Calculated properties

At the HSE06 level, Ga incorporated on the Zr sublattice (Ga_Zr) in O2Zr (P42/nmc) (with the pure elements as reservoirs) (remark: a hybrid suits this metal reservoir poorly; not checked against measurements) shows a formation energy with Fermi level in mid gap of 5.81 eV, a most stable charge with Fermi level in mid gap of -1 e, a formation energy with Fermi level at valence band top (charge +1) of 5.70 eV, a formation energy with Fermi level at valence band top (charge -1) of 8.68 eV and a formation energy with Fermi level at valence band top (charge -3) of 19.47 eV. At the HSE06 level, Mg incorporated on the Ga sublattice (Mg_Ga) in GaN (with the pure elements as reservoirs) (remark: not checked against measurements) shows a formation energy with Fermi level in mid gap of 0.46 eV, a most stable charge with Fermi level in mid gap of -1 e, a formation energy with Fermi level at valence band top (charge 0) of 1.74 eV and a formation energy with Fermi level at valence band top (charge -1) of 2.07 eV. According to rev-vdW-DF2 with HSE06 band edges, H on O's site in Pb2ZrTiO6 (R3m) (on the 9b site with 1 Ti + 1 Zr neighbours at a mean 2.05 Å, with the pure elements as reservoirs) (remark: not checked against measurements) has a formation energy with Fermi level in mid gap of 3.55 eV and a most stable charge with Fermi level in mid gap of 1 e. According to HSE06, Ni incorporated on the Ga sublattice (Ni_Ga) in Al7GaN8 (Cm) (an ordered alloy, with the pure elements as reservoirs) (remark: a hybrid suits this metal reservoir poorly; not checked against measurements) has a formation energy with Fermi level in mid gap of 2.21 eV, a most stable charge with Fermi level in mid gap of -1 e, a formation energy with Fermi level at valence band top (charge +1) of 2.52 eV, a formation energy with Fermi level at valence band top (charge 0) of 2.66 eV, a formation energy with Fermi level at valence band top (charge -1) of 4.82 eV and a formation energy with Fermi level at valence band top (charge -2) of 9.63 eV. At the rev-vdW-DF2 with HSE06 band edges level, Cr incorporated on the Sr sublattice (Cr_Sr) in tausonite (O3SrTi) (with the pure elements as reservoirs) (remark: not checked against measurements) shows a formation energy with Fermi level in mid gap of 3.74 eV and a most stable charge with Fermi level in mid gap of 1 e. According to HSE06, Ga incorporated on the Sb sublattice (Ga_Sb) in orthorhombic Sb2Se3 (Pnma) (on the 4c site with 5 Se neighbours at a mean 2.84 Å, with the pure elements as reservoirs) (remark: not checked against measurements) has a formation energy with Fermi level in mid gap of -0.43 eV, a most stable charge with Fermi level in mid gap of 0.00 e and a formation energy with Fermi level at valence band top (charge 0) of -0.43 eV. At the r2SCAN with HSE06 band edges level, a Ti interstitial defect (Ti_i) in GeSi3 (P-4m2) (an ordered alloy, with the pure elements as reservoirs) (remark: a lower state may be missing; not checked against measurements) shows a formation energy with Fermi level in mid gap of 1.09 eV and a most stable charge with Fermi level in mid gap of 1 e. According to r2SCAN+rVV10 with HSE06 band edges, a Ti interstitial defect (Ti_i) in AsIn (with the pure elements as reservoirs) (remark: a lower state may be missing; not checked against measurements) has a formation energy with Fermi level in mid gap of 0.33 eV and a most stable charge with Fermi level in mid gap of 3 e. At the rev-vdW-DF2 with HSE06 band edges level, In incorporated on the Hf sublattice (In_Hf) in tetragonal HfO2 (with the pure elements as reservoirs) (remark: not checked against measurements) shows a formation energy with Fermi level in mid gap of 5.85 eV and a most stable charge with Fermi level in mid gap of -1 e. At the rev-vdW-DF2 with HSE06 band edges level, a Pd interstitial defect (Pd_i) in AlN (with the pure elements as reservoirs) (remark: a lower state may be missing; not checked against measurements) shows a formation energy with Fermi level in mid gap of 6.91 eV and a most stable charge with Fermi level in mid gap of 0.00 e. At the rev-vdW-DF2 with HSE06 band edges level, Gd on B's site in h-BN (P63/mmc) (with the pure elements as reservoirs) (remark: not converged with the cell's size; the guest's 4f shell is frozen; not checked against measurements) shows a formation energy with Fermi level in mid gap of 3.67 eV and a most stable charge with Fermi level in mid gap of 0.00 e. According to r2SCAN+rVV10 with HSE06 band edges, Br on Se's site in alpha-GeSe (Pnma) (with the pure elements as reservoirs) (remark: not checked against measurements) has a formation energy with Fermi level in mid gap of 0.38 eV and a most stable charge with Fermi level in mid gap of 1 e.